{"formula": "orthorhombic RhIr₃Ca₂P₄", "sg": "C222, orthorhombic", "case": "sulfur atom occupying a phosphorus lattice site (site 1 of 3), 1/12 substitution", "xc": "MACE-MPA-0 (machine-learned potential)", "substitution energy [eV]": 0.58}
{"formula": "tetragonal CuNiPd", "sg": "I4mm, tetragonal", "case": "neutral missing copper atom, 27-atom supercell", "xc": "PBEsol", "remark": "doubtful", "net spin moment of the cell [μB]": 6.562}
{"formula": "L12 Ru₃Nb", "case": "(311) surface plane, film 5.8 angstroms in thickness", "xc": "HSE06", "density of states within about 0.2 eV of the Fermi level [states/eV per atom]": 0.763}
{"formula": "monoclinic Ga₂TeS", "sg": "C2/m, monoclinic", "xc": "GLLB-SC", "calculated smallest direct gap [eV]": 1.370}